Formula; Symmetry; System; Theory; Remark; Result
GeSi2N4; No. 6; -1% biaxial strain in the (100) plane; PBEsol; -; "lattice parameter along the a axis 7.792 angstrom; lattice parameter b 2.948 angstrom; lattice parameter c 7.716 angstrom; density 3.966 g/cm³; average nearest-neighbor distance ⟨dNN⟩ 1.749 angstrom; shortest Si–X distance (X in the first shell) 1.727 angstrom"
TiC; No. 225; on the lattice of VC; LDA; -; N(EF) 0.132 states/eV per atom
BaPbZr2O6; Amm2; -; PBEsol; -; cell volume per atom 14.6 Å³ per atom
MgZnSi2O6; No. 8; -; rigid-ion Morse (force field); -; bulk modulus 144 GPa
TiTaC2; No. 166; -; LDA; -; "density of states N(E) averaged over approximately EF ± 0.2 eV 0.296 states/eV per atom; average Fermi velocity 6.715 10⁵ m/s"
W2MoReS8; No. 187; at 1 GPa; rev-vdW-DF2; -; cell volume per atom 17.5 Å³ per atom
LiBaF3; No. 221; +1.5% shear strain between [110] and [001]; PBEsol; without LO-TO splitting; highest Γ-point phonon frequency 399 1/cm
Y2InGaO6; No. 187; +2% uniaxial strain along [11-20], other dimensions held; r2SCAN; -; calculated VBM–CBM gap 2.78 eV